Formula, Space group, Theory, Result
LaRhZn4, F-43m, DFT (r2SCAN), electron DOS effective mass 2.4 m_0; CB effective density of states at 300 K 9.5e+19 per cm³; spacing of the two lowest CBs 0.41 eV; effective mass of holes 0.18 m_0; valence-band density-of-states effective mass 0.66 m_0; effective DOS N_v (T = 300 K) 1.3e+19 per cm³
RbMgVO4, F-43m, DFT (r2SCAN), electron DOS effective mass 6.2 m_0; CB effective density of states at 300 K 3.9e+20 per cm³; spacing of the two lowest CBs 0.27 eV; effective mass of holes 2.8 m_0; valence-band density-of-states effective mass 13 m_0; effective DOS N_v (T = 300 K) 1.2e+21 per cm³
clinohedrite (CaZnSiO4·H2O), -, DFT (r2SCAN), electron DOS effective mass 0.49 m_0; CB effective density of states at 300 K 8.7e+18 per cm³; spacing of the two lowest CBs 2.70 eV; effective mass of holes 8.7 m_0; valence-band density-of-states effective mass 8.4 m_0; effective DOS N_v (T = 300 K) 6.1e+20 per cm³
C13H10O4, P-1, r2SCAN+rVV10, electron DOS effective mass 4.7 m_0; CB effective density of states at 300 K 2.6e+20 per cm³; spacing of the two lowest CBs 0.04 eV; effective mass of holes 2.4 m_0; valence-band density-of-states effective mass 4.4 m_0; effective DOS N_v (T = 300 K) 2.3e+20 per cm³
Mn3In2Cl8, C2/m, r2SCAN+U+rVV10, electron DOS effective mass 7.2 m_0; CB effective density of states at 300 K 4.8e+20 per cm³; separation between the lowest conduction band and the next one of the same spin 0.00 eV; effective mass of holes 2.7 m_0; valence-band density-of-states effective mass 3.7 m_0; effective DOS N_v (T = 300 K) 1.8e+20 per cm³
ordered SrTe0.75S0.25, P2/c, r2SCAN+rVV10, electron DOS effective mass 0.86 m_0; CB effective density of states at 300 K 2e+19 per cm³; spacing of the two lowest CBs 0.00 eV; effective mass of holes 0.69 m_0; valence-band density-of-states effective mass 0.71 m_0; effective DOS N_v (T = 300 K) 1.5e+19 per cm³
NaHoCr2O8, I-4m2, DFT (r2SCAN), electron DOS effective mass 1.2 m_0; CB effective density of states at 300 K 3.3e+19 per cm³; spacing of the two lowest CBs 0.38 eV; effective mass of holes 5.0 m_0; valence-band density-of-states effective mass 6.4 m_0; effective DOS N_v (T = 300 K) 4e+20 per cm³
SrCd2ZnF8, P-1, DFT (r2SCAN), electron DOS effective mass 0.48 m_0; CB effective density of states at 300 K 8.4e+18 per cm³; spacing of the two lowest CBs 2.78 eV; effective mass of holes 8.4 m_0; valence-band density-of-states effective mass 9.4 m_0; effective DOS N_v (T = 300 K) 7.2e+20 per cm³
C20H32Cl2MnN4O12, P-1, r2SCAN+rVV10, electron DOS effective mass 2.3 m_0; CB effective density of states at 300 K 8.7e+19 per cm³; separation between the lowest conduction band and the next one of the same spin 0.34 eV; absolute energy difference between the majority- and minority-spin conduction band edges 0.00 eV; valence-band density-of-states effective mass 14 m_0; effective DOS N_v (T = 300 K) 1.3e+21 per cm³
Sr3MoN4, C2/c, DFT (r2SCAN), electron DOS effective mass 1.2 m_0; CB effective density of states at 300 K 3.2e+19 per cm³; spacing of the two lowest CBs 0.33 eV; effective mass of holes 14 m_0; valence-band density-of-states effective mass 12 m_0; effective DOS N_v (T = 300 K) 1e+21 per cm³
Sr2Cu2ZrS5, C2/m, DFT (r2SCAN), electron DOS effective mass 0.74 m_0; CB effective density of states at 300 K 1.6e+19 per cm³; spacing of the two lowest CBs 1.34 eV; effective mass of holes 0.84 m_0; valence-band density-of-states effective mass 0.94 m_0; effective DOS N_v (T = 300 K) 2.3e+19 per cm³
CaCuN, C2/c, DFT (r2SCAN), electron DOS effective mass 0.45 m_0; CB effective density of states at 300 K 7.5e+18 per cm³; spacing of the two lowest CBs 0.19 eV; effective mass of holes 0.61 m_0; valence-band density-of-states effective mass 1.2 m_0; effective DOS N_v (T = 300 K) 3.2e+19 per cm³
Ba4Nd2Cu2O9, P-4n2, DFT (r2SCAN), electron DOS effective mass 9.0 m_0; CB effective density of states at 300 K 6.7e+20 per cm³; separation between the lowest conduction band and the next one of the same spin 0.00 eV; effective mass of holes 1.1 m_0; valence-band density-of-states effective mass 5.7 m_0; effective DOS N_v (T = 300 K) 3.4e+20 per cm³
Li2MnTi2S6, C2/m, DFT (r2SCAN), electron DOS effective mass 1.5 m_0; CB effective density of states at 300 K 4.4e+19 per cm³; separation between the lowest conduction band and the next one of the same spin 0.11 eV; absolute energy difference between the majority- and minority-spin conduction band edges 0.14 eV; effective mass of holes 0.66 m_0; valence-band density-of-states effective mass 2.3 m_0
C16H10F2N2, P21/c, r2SCAN+rVV10, electron DOS effective mass 2.8 m_0; CB effective density of states at 300 K 1.2e+20 per cm³; spacing of the two lowest CBs 0.00 eV; effective mass of holes 3.9 m_0; valence-band density-of-states effective mass 6.5 m_0; effective DOS N_v (T = 300 K) 4.2e+20 per cm³
Sr2FeTeO6, P-1, r2SCAN+U, electron DOS effective mass 0.43 m_0; CB effective density of states at 300 K 7.1e+18 per cm³; separation between the lowest conduction band and the next one of the same spin 1.16 eV; effective mass of holes 5.7 m_0; valence-band density-of-states effective mass 5.2 m_0; effective DOS N_v (T = 300 K) 2.9e+20 per cm³